DFT results

compound; symmetry; case; theory; result
C4H8N10O8; P-1; -; r2SCAN+D3(BJ); longest distance from C to its first shell of neighbours 1.445 Å
C7H12Cl6N6O6; C2; at 1 GPa; r2SCAN+D3(BJ); "longest distance from C to its first shell of neighbours 1.788 Å; change in volume -5.254 %"
C9H3Cl2NO2S; #15; at 1.5 GPa; HSE06+D3; "longest distance from C to its first shell of neighbours 1.414 Å; change in volume -10.21 %"
C10Br22; #2; -0.8% biaxial strain in the (100) plane; r2SCAN+D3(BJ); "longest distance from C to its first shell of neighbours 1.597 Å; strain normal to the (100) plane 0.714 %"
C5FeO5; #15; -2.4% biaxial strain in the (100) plane; HSE06+D3; longest distance from C to its first shell of neighbours 1.146 Å
Zr3W3C5; #8; -1% biaxial strain in the (001) plane; DFT (r2SCAN); "longest distance from C to its first shell of neighbours 2.347 Å; strain normal to the (001) plane 0.674 %"
C26H16O2; P21/c; +3% biaxial strain in the (010) plane; r2SCAN+D3(BJ); longest distance from C to its first shell of neighbours 1.446 Å
C8H22N2O20; #2; at 3 GPa; rVV10; "longest distance from C to its first shell of neighbours 1.293 Å; change in volume -12.45 %"
C4H5N3O2; #1; at 2 GPa; HSE06+D3; "longest distance from C to its first shell of neighbours 1.403 Å; change in volume -10.08 %"
Sn3SiC; #46; at 4 GPa; DFT (r2SCAN); "longest distance from C to its first shell of neighbours 1.657 Å; change in volume -4.518 %"
TaW3C2N2; #8; -0.8% uniaxial strain along [001]; DFT (r2SCAN); "longest distance from C to its first shell of neighbours 2.211 Å; mean transverse strain 0.192 %"
Ta2Nb2C5; #8; -2.4% biaxial strain in the (001) plane; DFT (r2SCAN); "longest distance from C to its first shell of neighbours 2.355 Å; strain normal to the (001) plane 1.638 %"
C5H10CdN4O4S2; P212121; at 4 GPa; r2SCAN+D3(BJ); "longest distance from C to its first shell of neighbours 1.323 Å; change in volume -12.35 %"
Y2WMoSi2C; #8; +2% uniaxial strain along [001]; DFT (r2SCAN); "longest distance from C to its first shell of neighbours 2.016 Å; mean transverse strain -0.577 %"
C12H4F4Cl2Se2; #2; -1.5% uniaxial strain along [010]; HSE06+D3; "longest distance from C to its first shell of neighbours 1.391 Å; mean transverse strain 0.912 %"
Si2CGe; #26; -0.5% biaxial strain in the (100) plane; DFT (r2SCAN); "longest distance from C to its first shell of neighbours 1.992 Å; strain normal to the (100) plane 0.221 %"